Simulation summary

Within DFT-PBEsol, cubic Pb$_{3}$As$_{4}$ (P$\bar{4}$3m, #215) (remark: without LO-TO splitting) is found to have a highest optical phonon frequency at Γ of 174 cm⁻¹.

Within DFT-PBEsol, CuIrGa2 (Fm-3m) is found to have a computed energy band gap of 0.00 eV.

BaSrLaNbO6 (Cm) was studied in DFT-HSE06 (remark: doubtful: the cell and its end members may not have kept one structure), where its mixing energy relative to Ba$_{2}$LaNbO$_{6}$ and Sr$_{2}$LaNbO$_{6}$ in the C2/m structure equals 4.957 meV atom⁻¹.

Within DFT (LDA), tetragonal ordered Mg$_{0.75}$Cd$_{0.25}$O (P4/mmm, #123) (remark: doubtful: it includes the strain energy of another functional's geometry) is found to have an E$_{f}$ of -2.59 eV per atom.

Within BLYP, orthorhombic La$_{2}$PtPb$_{3}$ (Imm2, #44) (remark: doubtful: it includes the strain energy of another functional's geometry) is found to have an E$_{f}$ of -0.48 eV per atom.

tetragonal CaCuTeF (P4/nmm, #129) (-0.75% isotropic strain within the (001) plane) was studied in DFT-r2SCAN, where its lowest optical phonon frequency at Γ (imaginary shown as negative) equals 40.70 cm⁻¹.

Ni2Cu2InSn (I4mm) was studied in MACE-MPA-0 (machine-learned potential), where its Hill-averaged shear modulus G$_{H}$ equals 31.64 GPa, its polycrystalline Young's modulus (Hill) equals 85.89 GPa, its second-order elastic constant C$_{11}$ equals 117.4 GPa, its second-order elastic constant C$_{12}$ equals 85.42 GPa, its second-order elastic constant C$_{13}$ equals 87.03 GPa and its second-order elastic constant C$_{33}$ equals 161.7 GPa.

Within PBEsol+D3(BJ), In5As3SO2 (Pmm2) (remark: doubtful: it includes the strain energy of another functional's geometry) is found to have an E$_{f}$ of -0.44 eV per atom.

CaZn5S4Te2 (P3m1) was studied in DFT-r2SCAN, where its conduction-band effective mass equals 0.20 m0.

Within DFT-r2SCAN, In4N3As (P3m1) (-3.6% uniaxial strain along [0001], other dimensions held) is found to have a mean nearest-neighbour distance of 2.195 angstrom.

Zr5MoN6 (P-6m2) was studied in SevenNet-l3i5 (machine-learned potential), where its bulk modulus K equals 272 GPa.

Within r²SCAN+rVV10, tetragonal Au$_{4}$Ag$_{2}$ZnCd (I4/mmm, #139) (remark: doubtful: it includes the strain energy of another functional's geometry) is found to have an E$_{f}$ of -0.12 eV per atom.

Within PET-OMat-S (machine-learned potential), tetragonal NiRh$_{2}$ (I4/mmm, #139) is found to have a lowest optical phonon frequency at Γ (imaginary shown as negative) of 152.9 cm⁻¹.

hexagonal NaBeAs (P$\bar{6}$m2, #187) was studied in HLE16 (remark: doubtful), where its conduction-band effective mass equals 0.81 m0.

Within r²SCAN50, rhombohedral NaSbSe$_{2}$ (R$\bar{3}$m, #166) is found to have a volume of 25.2 Å³/atom.

Within r²SCAN+D3(BJ), monoclinic Sn$_{5}$GeAs$_{6}$ (Cm, #8) is found to have an average distance between Ge and its 4 nearest neighbours of 2.542 angstrom and an average distance between Sn and its 4 nearest neighbours of 2.680 angstrom.

Within HSE06+D3, orthorhombic H$_{5}$NCl$_{2}$ (Imm2, #44) (at 8 gigapascals) is found to have a computed minimum direct energy gap of 7.759 eV.

NiAs-type scandium monotelluride (+3% uniaxial deformation along [11$\bar{2}$0]) was studied in DFT (LDA), where its lowest optical phonon frequency at Γ (imaginary shown as negative) equals 123.7 cm⁻¹.

chalcopyrite cadmium silicon arsenide was studied in revPBE0, where its computed energy band gap equals 2.13 eV. When it is measured, the band gap is 1.6 eV (chalcopyrite, 298 K).

Within HSE03, monoclinic Sc$_{6}$As$_{2}$PSe$_{3}$ (C2/m, #12) (+2.4% uniaxial deformation along [100]) is found to have a N(E) within ~0.4 eV of E$_{F}$ of 0.346 states/eV per atom, a strain energy of 5.149 meV atom⁻¹ and a longitudinal stress in uniaxial tension (+) or compression (−) of 3.454 GPa.

monoclinic KAsF$_{4}$ (C2, #5) was studied in DFT-r2SCAN, where its volume equals 17.0 Å³/atom.

Within r²SCAN+rVV10, BaRh2Si (R-3m) is found to have a N(E) within ~0.2 eV of E$_{F}$ of 0.407 states/eV per atom and a Fermi velocity averaged over the Fermi surface of 4.662 10⁵ m/s.

Cu1 K1 O2 Rb2 (I4/mmm, #139) was studied in DFT-PBEsol, where its volume equals 23.2 Å³/atom.

Within DFT-r2SCAN, orthorhombic CoSi (cobalt monosilicide) (Pnma, #62) (-0.5% uniaxial deformation along [010]) is found to have a maximum distance from Co to its first-shell neighbors of 2.358 angstrom.

Within MS-B86bl, MgIr3 (Imm2) (-1.5% biaxial strain in the (001) plane) is found to have a N(E) within ~0.2 eV of E$_{F}$ of 0.444 states/eV per atom, a Fermi velocity averaged over the Fermi surface of 5.675 10⁵ m/s, a strain energy of 11.18 meV atom⁻¹ and an avg. in-plane stress (+ = tension) of -8.627 GPa.

Within DFT-PBEsol, hexagonal Hf$_{2}$Al (P$\bar{6}$2m, #189) (cell parameters taken from Ti$_{2}$Al) is found to have a N(E) within ~0.2 eV of E$_{F}$ of 0.698 states/eV per atom.

monoclinic BaAg$_{2}$SiS$_{2}$Te$_{2}$ (C2, #5) was studied in r²SCAN-L (remark: doubtful: it includes the strain energy of another functional's geometry), where its E$_{f}$ equals -0.80 eV per atom.

tetragonal LaRuAsO (P4/nmm, #129) was studied in mBEEF, where its E$_{f}$ equals -2.14 eV per atom.

Within DFT-r2SCAN, HgCu4 (I4/m) (-2% uniaxial strain along [110]) is found to have a N(E) within ~0.2 eV of E$_{F}$ of 0.273 states/eV per atom, a strain energy of 0.953 meV atom⁻¹ and a longitudinal stress in uniaxial tension (+) or compression (−) of -0.939 GPa.

Within HSE12s, cubic Zr$_{2}$CrAu (Fm$\bar{3}$m, #225) (cell parameters taken from Zr$_{2}$MoAu) (remark: doubtful) is found to have a lowest optical phonon frequency at Γ (imaginary shown as negative) of 82.08 cm⁻¹.

Within DFT-r2SCAN, Zr4InAl (P-6m2) is found to have a volume of 21.5 Å³/atom.

Within SevenNet-0+D3(BJ) (machine-learned potential), monoclinic Sr$_{2}$CAs$_{2}$ClBr (Cm, #8) (-0.5% uniaxial deformation along [010]) (remark: doubtful: it relaxed to a cell whose proportions differ from the given one's by over 8%) is found to have a volume of 26.8 Å³/atom.